DFT results

DFT (r2SCAN) run on SnSb2S2Te2 (space group R-3m, #166), Ag incorporated on the Sn sublattice, dopant: Ag, 25% finished: lattice parameter a = 4.125 angstrom, c-axis lattice parameter = 37.84 angstrom, ⟨dNN⟩ (dopant site, 6-fold coordination) = 2.804 angstrom, change in average atomic volume = -2.236 %
DFT-PBEsol run on ordered Mg0.5Cd0.5Ag (space group Fm-3m, #225) finished: DOS within ~0.2 eV of EF = 0.262 states/eV per atom, average electron speed at the Fermi level = 13.77 10⁵ m/s
DFT-PBE run on ordered Si0.5Ge0.25Sn0.25 (11-20) (space group P3m1, #156), 10.3 Å thick hydrogen-passivated film finished: E_vac − E_CBM = 3.52 eV
DFT (r2SCAN) run on AlB2-type vanadium diboride (11-20) (space group P6/mmm, #191), t_film = 4.5 Å finished: E_vac − EF = 5.41 eV; vs measured: VB2 (P6/mmm): work function = 4.03 eV (298 K)
PBE+D3(BJ) run on Sb2SeTe2 (space group R3m, #160), neutral Te vacancy (3-fold site), 35-atom supercell finished: mean outward relaxation of the nearest neighbours around the defect = -0.135 angstrom, maximum displacement of a host atom from its unrelaxed position = 0.175 angstrom
DFT-PBE run on ordered Cd0.5Zn0.5S (11-20) (space group R3m, #160), t_film = 4.0 Å finished: average distance from each atom to its closest neighbor = 2.325 angstrom, vertical distance between the film's topmost and bottommost nuclei = 2.539 angstrom, shortest interatomic distance d_min = 2.268 angstrom
DFT-PBE run on rutile-type manganese difluoride, Fe incorporated on the Mn sublattice, on 1 of 8 sublattice sites finished: theoretical widest band gap in the vicinity of the Fermi level = 1.174 eV, theoretical energy gap between occupied and unoccupied states = 0.602 eV; vs measured: undoped MnF2 (rutile, P42/mnm): band gap = 9.0 eV
DFT-PBEsol run on Al6PN5 (space group Cm) finished: density = 3.084 g/cc, average distance from each atom to its closest neighbor = 1.930 angstrom, lattice parameter a = 5.559 angstrom, cell parameter along the b axis = 9.704 angstrom, c-axis lattice parameter = 5.544 angstrom, conventional unit cell angle β = 108.8 deg
revPBE run on Pd2GeSi (space group Pmn21), (100) surface, 3.5 Å film finished: E_vac − EF = 4.59 eV
HSE06@PBE run on ordered In0.5Al1.5O3 (space group R3, #146) finished: theoretical widest band gap in the vicinity of the Fermi level = 5.506 eV, theoretical energy gap between occupied and unoccupied states = 5.506 eV
PBE+D3(BJ) run on bismuth(III) telluride (Bi2Te3) (space group R-3m, #166), 2D slab, 2-layer slab finished: harmonic average of the effective mass of holes over crystal directions = 0.282 m₀
DFT-PBE run on Co2RhRu (space group P4/mmm, #123) finished: frequency of the lowest Γ-point optical mode (negative values denote imaginary frequencies) = 121.7 1/cm